* SnSi3Ge4 (R3m), -2.4% biaxial strain in the (10-10) plane: SevenNet-0 (machine-learned potential) energy relative to the unstrained structure 8.003 meV per atom, average in-plane stress (σxx + σyy)/2 (tensile > 0) -2.297 GPa
* Hf2N2O (C2/c, monoclinic), -3% isotropic strain within the (001) plane: DFT (r2SCAN) electron effective mass m* 0.74 m_0
* ScLi5N2Te (P4/mmm, tetragonal), at the lattice parameters of Li5GaN2Te: DFT-LDA theoretical band-gap energy 0.00 eV
* molybdenum trioxide, 2D sheet: HSE03 CBM depth below vacuum 6.54 eV